DFT results

At the GGA-PBEsol level, Li2TiN2(11-20) in P-3m1 (7.6 Å thin film) shows a valence band maximum below the vacuum level of 3.72 eV.
According to r2SCAN+rVV10, Re substituting for Nb in 1T-NbSe2 in P-3m1 (1 in 9) has a density of states within about 0.4 eV of the Fermi energy of 0.388 states/eV per atom.
According to HISS, a Cl substitutional on S (ClS) (site 1 of 3) in BaCaGeS4 in P21/m (1 of 16 replaced) has a calculated widest band gap in the vicinity of the Fermi level of 1.750 eV, a calculated HOMO-LUMO gap of 1.750 eV, a net spin magnetic moment per cell of 1 μ_B and a max. atomic spin moment m_s of 0.226 μ_B.
At the N12 level, TiMo6 in Fmmm shows a density of states within about 0.2 eV of the Fermi energy of 0.740 states/eV per atom.
According to GGA-PBEsol, Ti8Fe3CoIn4 in P1 has a ΔE_f of -0.29 eV/atom.
According to vdW-DF2, the (100) surface of Tl2ZnSiTe4 in I-42m (4.2 Å film) has a valence band maximum below the vacuum level of 5.46 eV.
At the r2SCAN+SOC level, a neutral Al monovacancy (VAl) in Y3IrAl3SnGe in P3 (27-atom supercell, referenced to the pure elements) (remark: doubtful: it includes the strain energy of another functional's geometry) shows a ΔE_f of 1.92 eV.
At the HSE level, Ca2MgPAs(110) in Cmc21 (12.2 Å thin film) shows a calculated minimum direct band gap of 1.435 eV.